r2SCAN+rVV10 run on cubic Hg4Rh [Im-3m] finished: energy of formation = -0.06 eV/atom